Task: estimate the PBEsol result for rhombohedral LaNi4Sb2 [R-3m].
Answer: DOS near EF (about ±0.2 eV) 0.728 states/eV per atom

Task: estimate the r2SCAN+D3(BJ) result for orthorhombic TiNb2MoS8 [Imm2].
Answer: distance from Nb to its farthest first-shell neighbor 2.466 Å